Calculated properties

[r²SCAN+rVV10] tetragonal Fr₂NbBr₅Cl (I4mm): electrons per atom (filled shells, Nb 4d) = 3.6, electrons per atom (filled shells, Br 4p) = 5.4, band centre from the valence band top (filled shells, Br 4p) = -2.96 eV, electrons per atom (filled shells, Cl 3p) = 5.4, band centre from the valence band top (filled shells, Cl 3p) = -4.02 eV
[r²SCAN+rVV10] orthorhombic Tl₂AgSrCl₅ (Cmc2₁): electrons per atom (filled shells, Tl 6s) = 2.0, band centre from the valence band top (filled shells, Tl 6s) = -3.25 eV, electrons per atom (filled shells, Tl 6p) = 0.8, electrons per atom (filled shells, Ag 4d) = 9.9, band centre from the valence band top (filled shells, Ag 4d) = -1.67 eV, electrons per atom (filled shells, Cl 3p) = 5.6